the reaction Ir(CH2CHCHCH2)(Cp)* → Ir(cyclo[CCHCHCHCH])(CH2CHCHCH2)* + H* on Ir(211) was studied in optB88-vdW//rev-vdW-DF2 (remark: the same calculation in rev-vdW-DF2 missed its lab check; the barrier may be far too high, as the path may not begin at the reactant's lowest pose; DFT didn't follow the whole path), where its forward activation barrier from the adsorbed reactant equals 0.74 eV and its transition-state energy relative to the gas-phase reactant equals -3.55 eV.